Simulation summary

| Formula | Space group | Case | Theory | Remark | Result |
|---|---|---|---|---|---|
| ordered Ga0.125Al0.875P | Pm | - | GFN1-xTB (tight binding) | - | isotropic shear modulus μ (Hill approximation) 37.06 GPa; Young's modulus E in the Hill approximation 93.69 GPa; Poisson's ratio (Voigt–Reuss–Hill average) 0.264; empirical Vickers hardness estimate 5.596 GPa; polycrystalline longitudinal elastic wave velocity vl 6.889 km/s; isotropic aggregate VS 3.900 km/s |
| HfZr2TaN4 | P4mm | - | WC | - | density of states within about 0.2 eV of the Fermi energy 0.343 states/eV per atom |
| Zn4S3Se | P3m1 | - | DFT (PBE) | - | directionally averaged hole effective mass (harmonic mean) 0.396 mₑ |
| MoP | P63/mmc | - | DFT (PBE) | - | density of states within about 0.2 eV of the Fermi energy 0.432 states/eV per atom |
| BiCa2H | P-6m2 | at 6 GPa | DFT (PBEsol) | - | calculated Eg (direct) 1.607 eV |
| ZnNi2Zr3 | Fd-3m | - | DFT (PBE) | - | heat of formation -0.3 eV atom⁻¹ |
| WCeSr2S6 | P4/mmm | at 2 GPa | rSCAN | doubtful | total magnetic moment per atom 0.0 μB per atom |
| Sn2Hf2SSe7 | - | ultrathin sheet | DFT (PBEsol) | - | average nearest-neighbor distance ⟨dNN⟩ 2.627 Å; thickness d from the bottommost to the topmost atom 3.218 Å; cell length a 7.378 Å; lattice parameter b 13.21 Å; average of the 6 shortest interatomic distances from the Hf site 2.659 Å |